Calculated properties

## reduced-density amorphous InGaZnO<sub>4</sub> (ρ = 5.53 g cm⁻³), defect-free, quenched sample 5
r2SCAN ΔSCF results
remark: such values missed their lab check; a learned potential made the glass
change in the site-averaged binding-energy spacing ΔE<sub>B</sub>(O 1s − In 3d) on going from crystalline In<sub>2</sub>O<sub>3</sub> to the sample: 0.26 eV
Δ[E<sub>B</sub>(O 1s) − E<sub>B</sub>(Ga 2p)] (mean binding energies, relative to crystalline β-Ga<sub>2</sub>O<sub>3</sub>): -0.21 eV
change in the site-averaged binding-energy spacing ΔE<sub>B</sub>(O 1s − Zn 2p) on going from crystalline ZnO to the sample: -0.26 eV

## amorphous oxide with a metal composition of In:Ga:Zn = 1:3:6, defect-free, quenched sample 4
HSE06 ΔSCF on r2SCAN geometries results
remark: such values missed their lab check; a learned potential made the glass
change in the site-averaged binding-energy spacing ΔE<sub>B</sub>(O 1s − In 3d) on going from crystalline In<sub>2</sub>O<sub>3</sub> to the sample: 0.33 eV
Δ[E<sub>B</sub>(O 1s) − E<sub>B</sub>(Ga 2p)] (mean binding energies, relative to crystalline β-Ga<sub>2</sub>O<sub>3</sub>): -0.17 eV
change in the site-averaged binding-energy spacing ΔE<sub>B</sub>(O 1s − Zn 2p) on going from crystalline ZnO to the sample: -0.22 eV